Calculated properties

formula & symmetry & system & method & remark & defect formation energy at mid-gap [eV] \\
\hline
Ag2MgSnS4 & #82 & Sb on the Sn site, in the growth that favours it most & r²SCAN with HSE06 band edges & - & 0.70 \\
AgAlTe2 & #122 & N on the Te site, in the growth that favours it most & r²SCAN+rVV10 with HSE06 band edges & - & 2.51 \\
LaCuOSe & #129 & Se on the O site, in the growth that favours it most & r²SCAN with HSE06 band edges & - & 3.06 \\
CaMgSi2O6 & #15 & Al on the Mg site, in the growth that favours it most & r²SCAN with HSE06 band edges & - & -0.64 \\
MgCd2Se2S & #36 & Se vacancy, in the growth that favours it most & r²SCAN+rVV10 with HSE06 band edges & - & 1.60 \\
Er2Ge2O7 & P41212 & Sm on Er's site, in the growth that favours it most & r²SCAN with HSE06 band edges & - & 0.12 \\
K3AlAs2 & #2 & As on the Al site, site 2i at 0.43 0.28 0.08, in the growth that favours it most & r²SCAN+rVV10 with HSE06 band edges & further charges may be stable & 0.47 \\
Ga8As7P & F-43m & As on Ga's site, site 16e at 0.13 0.13 0.13, in the growth that favours it most & r²SCAN with HSE06 band edges & further charges may be stable & 1.48 \\
orthorhombic Cu2CdGeS4 & - & Ge on the Cu site, in the growth that favours it most & r²SCAN with HSE06 band edges & further charges may be stable & 1.61 \\
Mg2HfO4 & #12 & Li on the Mg site, in the growth that favours it most & r²SCAN with HSE06 band edges & further charges may be stable & -0.01 \\
ZrS2 & #166 & interstitial Zr, in the growth that favours it most & r²SCAN+rVV10 with HSE06 band edges & further charges may be stable; Its formation energy is below zero at every Fermi level, so either the crystal takes up this defect in bulk, or a competing phase that would limit it isn't listed & -3.62 \\
C20H14N2O8 & #2 & F on the O site, site 2i at 0.01 0.84 0.11, in equilibrium with the phases into which the crystal would decompose & r²SCAN+rVV10 with HSE06 band edges & further charges may be stable & 1.11 \\